Relaxed structures from a DFT study of an SnS-type monolayer of SiGeSeTe (Si and Se above, Ge and Te below)

They can include metastable forms, forms that only their symmetry keeps from distorting, and reference structures, such as a clean host or a free molecule. Many lattices were held, and may come from another functional.

A free-standing sheet (1 Ge, 1 Se, 1 Si and 1 Te atoms), relaxed in r2SCAN+rVV10 with the lattice free:
4
Lattice="4.6791 0 0 0 3.8719 0 0 0 17" pbc="T T F"
Te 4.657 0 7.204
Ge 2.735 1.936 7.3
Si 0.597 0 9.801
Se 2.219 1.936 9.755

A free-standing sheet (1 Ge, 1 Se, 1 Si and 1 Te atoms), relaxed in r2SCAN+rVV10:
4
Lattice="4.6791 0 0 0 3.8719 0 0 0 17" pbc="T T F"
Te 0.213 0 7.105
Ge 2.552 1.936 7.418
Si 0.213 0 9.685
Se 2.552 1.936 9.842

A free-standing sheet (1 Ge, 1 Se, 1 Si and 1 Te atoms), relaxed in r2SCAN+rVV10:
4
Lattice="4.6791 0 0 0 3.8719 0 0 0 17" pbc="T T F"
Te 4.657 0 7.19
Ge 2.736 1.936 7.282
Se 2.219 1.936 9.739
Si 0.597 0 9.787

A free-standing sheet (1 Ge, 1 Se, 1 Si and 1 Te atoms), relaxed in r2SCAN+rVV10:
4
Lattice="4.6791 0 0 0 3.8719 0 0 0 17" pbc="T T F"
Te 0.215 0 7.137
Ge 2.234 1.936 7.305
Si 0.715 0 9.795
Se 2.366 1.936 9.812

A free-standing sheet (1 Ge, 1 Se, 1 Si and 1 Te atoms), relaxed in r2SCAN+rVV10:
4
Lattice="4.6791 0 0 0 3.8719 0 0 0 17" pbc="T T F"
Te 1.386 0 6.785
Ge 2.89 1.936 8.167
Si 0.002 0 8.983
Se 1.253 1.936 10.065

A free-standing sheet (1 Ge, 1 Se, 1 Si and 1 Te atoms), relaxed in r2SCAN+rVV10 with the lattice free:
4
Lattice="4.0943 0 0 0 4.0943 0 0 0 17" pbc="T T F"
Te 0.186 0 7.064
Ge 2.233 2.047 7.421
Si 0.186 0 9.69
Se 2.233 2.047 9.875

A free-standing sheet (1 Ge, 1 Se, 1 Si and 1 Te atoms), relaxed in r2SCAN+rVV10 with the lattice free:
4
Lattice="4.1543 0.0189 0 0.0189 4.1543 0 0 0 17" pbc="T T F"
Te 0.124 4.072 7.099
Ge 2.324 2.136 7.381
Si 0.381 0.193 9.722
Se 2.118 1.93 9.847

A free-standing sheet (1 Ge, 1 Se, 1 Si and 1 Te atoms), relaxed in r2SCAN+rVV10:
4
Lattice="4.6791 0 0 0 3.8719 0 0 0 17" pbc="T T F"
Te 0.213 3.786 7.12
Ge 2.552 1.954 7.404
Si 0.213 0.3 9.698
Se 2.552 1.703 9.828

A free-standing sheet (1 Ge, 1 Se, 1 Si and 1 Te atoms), relaxed in r2SCAN+rVV10 while held at one point of the path of reversal:
4
Lattice="4.6791 0 0 0 3.8719 0 0 0 17" pbc="T T F"
Te 0.392 0 7.064
Ge 2.295 1.936 7.374
Si 0.457 0 9.738
Se 2.386 1.936 9.874

A free-standing sheet (1 Ge, 1 Se, 1 Si and 1 Te atoms), relaxed in r2SCAN+rVV10 while held at one point of the path of reversal:
4
Lattice="4.6791 0 0 0 3.8719 0 0 0 17" pbc="T T F"
Te 0.403 3.868 7.106
Ge 2.324 1.935 7.44
Si 0.434 3.739 9.782
Se 2.368 2.073 9.929

A free-standing sheet (1 Ge, 1 Se, 1 Si and 1 Te atoms), relaxed in r2SCAN+rVV10:
4
Lattice="4.6791 0 0 0 3.8719 0 0 0 17" pbc="T T F"
Te 0.447 0 7.201
Ge 2.369 1.936 7.297
Si 4.507 0 9.799
Se 2.885 1.936 9.752

A free-standing sheet (1 Ge, 1 Se, 1 Si and 1 Te atoms), relaxed in r2SCAN with the lattice free:
4
Lattice="4.9351 0 0 0 3.8176 0 0 0 17" pbc="T T F"
Ge 2.936 1.909 7.24
Te 4.863 0 7.253
Se 2.295 1.909 9.684
Si 0.673 0 9.823

A free-standing sheet (1 Ge, 1 Se, 1 Si and 1 Te atoms), relaxed in r2SCAN:
4
Lattice="4.9351 0 0 0 3.8176 0 0 0 17" pbc="T T F"
Te 0.224 0 7.069
Ge 2.692 1.909 7.388
Si 0.224 0 9.63
Se 2.692 1.909 9.789

A free-standing sheet (1 Ge, 1 Se, 1 Si and 1 Te atoms), relaxed in r2SCAN:
4
Lattice="4.9351 0 0 0 3.8176 0 0 0 17" pbc="T T F"
Te 4.863 0 7.202
Ge 2.937 1.909 7.19
Se 2.295 1.909 9.634
Si 0.673 0 9.771

A free-standing sheet (1 Ge, 1 Se, 1 Si and 1 Te atoms), relaxed in r2SCAN:
4
Lattice="4.9351 0 0 0 3.8176 0 0 0 17" pbc="T T F"
Te 0.255 0 7.147
Ge 2.234 1.909 7.198
Se 2.498 1.909 9.723
Si 0.845 0 9.807

A free-standing sheet (1 Ge, 1 Se, 1 Si and 1 Te atoms), relaxed in r2SCAN:
4
Lattice="4.9351 0 0 0 3.8176 0 0 0 17" pbc="T T F"
Te 1.477 0 6.805
Ge 3.009 1.909 8.169
Si 0.036 0 8.982
Se 1.31 1.909 10.044

A free-standing sheet (1 Ge, 1 Se, 1 Si and 1 Te atoms), relaxed in r2SCAN with the lattice free:
4
Lattice="4.1114 0 0 0 4.1114 0 0 0 17" pbc="T T F"
Te 0.187 0 7.024
Ge 2.243 2.056 7.376
Si 0.187 0 9.646
Se 2.243 2.056 9.829

A free-standing sheet (1 Ge, 1 Se, 1 Si and 1 Te atoms), relaxed in r2SCAN with the lattice free:
4
Lattice="4.1793 0.0214 0 0.0214 4.1793 0 0 0 17" pbc="T T F"
Te 0.122 4.091 7.064
Ge 2.344 2.155 7.332
Si 0.391 0.202 9.682
Se 2.125 1.936 9.798

A free-standing sheet (1 Ge, 1 Se, 1 Si and 1 Te atoms), relaxed in r2SCAN:
4
Lattice="4.9351 0 0 0 3.8176 0 0 0 17" pbc="T T F"
Te 0.224 3.749 7.093
Ge 2.692 1.917 7.386
Si 0.224 0.391 9.627
Se 2.692 1.579 9.77

A free-standing sheet (1 Ge, 1 Se, 1 Si and 1 Te atoms), relaxed in r2SCAN while held at one point of the path of reversal:
4
Lattice="4.9351 0 0 0 3.8176 0 0 0 17" pbc="T T F"
Te 1.546 0 6.904
Ge 2.96 1.91 8.26
Si 4.872 0 9.077
Se 1.39 1.908 10.138

A free-standing sheet (1 Ge, 1 Se, 1 Si and 1 Te atoms), relaxed in r2SCAN:
4
Lattice="4.9351 0 0 0 3.8176 0 0 0 17" pbc="T T F"
Te 0.521 0 7.222
Ge 2.447 1.909 7.209
Se 3.089 1.909 9.653
Si 4.71 0 9.791

A free-standing sheet (1 Ge, 1 Se, 1 Si and 1 Te atoms), relaxed in PBEsol with the lattice free:
4
Lattice="4.2209 0 0 0 3.989 0 0 0 17" pbc="T T F"
Te 0.081 0 7.072
Ge 2.368 1.994 7.381
Si 0.448 0 9.697
Se 2.091 1.994 9.85

A free-standing sheet (1 Ge, 1 Se, 1 Si and 1 Te atoms), relaxed in PBEsol:
4
Lattice="4.2209 0 0 0 3.989 0 0 0 17" pbc="T T F"
Te 0.192 0 7.089
Ge 2.302 1.994 7.453
Si 0.192 0 9.705
Se 2.302 1.994 9.908

A free-standing sheet (1 Ge, 1 Se, 1 Si and 1 Te atoms), relaxed in PBEsol:
4
Lattice="4.2209 0 0 0 3.989 0 0 0 17" pbc="T T F"
Te 0.081 0 7.111
Ge 2.367 1.994 7.419
Si 0.449 0 9.736
Se 2.091 1.994 9.889

A free-standing sheet (1 Ge, 1 Se, 1 Si and 1 Te atoms), relaxed in PBEsol:
4
Lattice="4.2209 0 0 0 3.989 0 0 0 17" pbc="T T F"
Te 1.212 0 6.739
Ge 2.647 1.994 8.123
Si 4.202 0 9.022
Se 1.148 1.994 10.116

A free-standing sheet (1 Ge, 1 Se, 1 Si and 1 Te atoms), relaxed in PBEsol with the lattice free:
4
Lattice="4.048 0 0 0 4.048 0 0 0 17" pbc="T T F"
Te 0.184 0 7.073
Ge 2.208 2.024 7.46
Si 0.184 0 9.703
Se 2.208 2.024 9.919

A free-standing sheet (1 Ge, 1 Se, 1 Si and 1 Te atoms), relaxed in PBEsol with the lattice free:
4
Lattice="4.0864 0.016 0 0.016 4.0864 0 0 0 17" pbc="T T F"
Te 0.14 4.025 7.096
Ge 2.265 2.08 7.432
Si 0.344 0.159 9.724
Se 2.113 1.928 9.903

A free-standing sheet (1 Ge, 1 Se, 1 Si and 1 Te atoms), relaxed in PBEsol:
4
Lattice="4.2209 0 0 0 3.989 0 0 0 17" pbc="T T F"
Te 0.192 3.911 7.1
Ge 2.302 2.024 7.436
Si 0.192 0.218 9.719
Se 2.302 1.825 9.9

A free-standing sheet (1 Ge, 1 Se, 1 Si and 1 Te atoms), relaxed in PBEsol while held at one point of the path of reversal:
4
Lattice="4.2209 0 0 0 3.989 0 0 0 17" pbc="T T F"
Te 0.154 0 7.095
Ge 2.337 1.994 7.443
Si 0.304 0 9.715
Se 2.193 1.994 9.903

A free-standing sheet (1 Ge, 1 Se, 1 Si and 1 Te atoms), relaxed in PBEsol while held at one point of the path of reversal:
4
Lattice="4.2209 0 0 0 3.989 0 0 0 17" pbc="T T F"
Te 0.148 0.059 7.121
Ge 2.334 1.974 7.456
Si 0.307 3.827 9.743
Se 2.199 2.119 9.923

A free-standing sheet (1 Ge, 1 Se, 1 Si and 1 Te atoms), relaxed in PBEsol:
4
Lattice="4.2209 0 0 0 3.989 0 0 0 17" pbc="T T F"
Te 0.303 0 7.111
Ge 2.237 1.994 7.42
Si 4.156 0 9.736
Se 2.513 1.994 9.889

A free-standing sheet (1 Ge, 1 Se, 1 Si and 1 Te atoms), relaxed in LDA with the lattice free:
4
Lattice="4.1739 0 0 0 3.966 0 0 0 17" pbc="T T F"
Te 0.083 0 7.076
Ge 2.341 1.983 7.384
Si 0.433 0 9.697
Se 2.075 1.983 9.843

A free-standing sheet (1 Ge, 1 Se, 1 Si and 1 Te atoms), relaxed in LDA:
4
Lattice="4.1739 0 0 0 3.9661 0 0 0 17" pbc="T T F"
Te 0.19 0 7.097
Ge 2.277 1.983 7.455
Si 0.19 0 9.709
Se 2.277 1.983 9.901

A free-standing sheet (1 Ge, 1 Se, 1 Si and 1 Te atoms), relaxed in LDA:
4
Lattice="4.1739 0 0 0 3.9661 0 0 0 17" pbc="T T F"
Te 0.084 0 7.116
Ge 2.341 1.983 7.425
Si 0.433 0 9.738
Se 2.075 1.983 9.884

A free-standing sheet (1 Ge, 1 Se, 1 Si and 1 Te atoms), relaxed in LDA:
4
Lattice="4.1739 0 0 0 3.9661 0 0 0 17" pbc="T T F"
Te 1.194 0 6.748
Ge 2.623 1.983 8.118
Si 4.146 0 9.028
Se 1.143 1.983 10.106

A free-standing sheet (1 Ge, 1 Se, 1 Si and 1 Te atoms), relaxed in LDA with the lattice free:
4
Lattice="4.0206 0 0 0 4.0206 0 0 0 17" pbc="T T F"
Te 0.183 0 7.083
Ge 2.193 2.01 7.462
Si 0.183 0 9.707
Se 2.193 2.01 9.91

A free-standing sheet (1 Ge, 1 Se, 1 Si and 1 Te atoms), relaxed in LDA with the lattice free:
4
Lattice="4.0545 0.0138 0 0.0138 4.0545 0 0 0 17" pbc="T T F"
Te 0.138 3.995 7.104
Ge 2.248 2.064 7.436
Si 0.335 0.151 9.727
Se 2.099 1.915 9.896

A free-standing sheet (1 Ge, 1 Se, 1 Si and 1 Te atoms), relaxed in LDA:
4
Lattice="4.1739 0 0 0 3.9661 0 0 0 17" pbc="T T F"
Te 0.19 3.889 7.108
Ge 2.277 2.017 7.439
Si 0.19 0.206 9.723
Se 2.277 1.82 9.892

A free-standing sheet (1 Ge, 1 Se, 1 Si and 1 Te atoms), relaxed in LDA while held at one point of the path of reversal:
4
Lattice="4.1739 0 0 0 3.9661 0 0 0 17" pbc="T T F"
Te 0.151 0 7.103
Ge 2.313 1.983 7.445
Si 0.3 0 9.719
Se 2.17 1.983 9.896

A free-standing sheet (1 Ge, 1 Se, 1 Si and 1 Te atoms), relaxed in LDA while held at one point of the path of reversal:
4
Lattice="4.1739 0 0 0 3.9661 0 0 0 17" pbc="T T F"
Te 0.145 0.057 7.129
Ge 2.307 1.959 7.46
Si 0.304 3.816 9.745
Se 2.176 2.1 9.915

A free-standing sheet (1 Ge, 1 Se, 1 Si and 1 Te atoms), relaxed in LDA:
4
Lattice="4.1739 0 0 0 3.9661 0 0 0 17" pbc="T T F"
Te 0.296 0 7.117
Ge 2.212 1.983 7.425
Si 4.12 0 9.738
Se 2.478 1.983 9.883

A free-standing sheet (4 Ge, 4 Se, 4 Si and 4 Te atoms), loosely relaxed in r2SCAN+rVV10:
16
Lattice="9.3581 0 0 0 7.7437 0 0 0 17" pbc="T T F"
Te 8.797 0.01 6.631
Te 4.119 3.881 6.644
Ge 7.467 2.513 7.422
Ge 2.791 6.377 7.432
Te 0.604 3.578 7.586
Te 5.285 7.443 7.596
Ge 1.629 1.078 8.101
Ge 6.31 4.949 8.126
Si 8.996 0.198 9.16
Si 4.316 4.067 9.174
Se 7.46 1.803 9.901
Se 2.777 5.671 9.911
Si 5.427 0.429 10.166
Si 0.741 4.298 10.159
Se 3.827 2.215 10.386
Se 8.503 6.09 10.376

A free-standing sheet (4 Ge, 4 Se, 4 Si and 4 Te atoms), loosely relaxed in r2SCAN+rVV10:
16
Lattice="9.3581 0 0 0 7.7437 0 0 0 17" pbc="T T F"
Te 4.164 0.156 6.761
Te 8.846 4.026 6.761
Ge 7.453 1.656 7.076
Ge 2.772 5.528 7.076
Te 0.376 0.17 7.444
Te 5.056 4.044 7.442
Ge 2.195 2.062 8.173
Ge 6.874 5.936 8.172
Si 0.386 3.713 9.132
Si 5.066 7.586 9.13
Se 6.803 1.48 9.562
Se 2.124 5.35 9.563
Si 5.658 3.588 10.035
Si 0.98 7.457 10.037
Se 3.137 0.913 10.278
Se 7.814 4.787 10.276
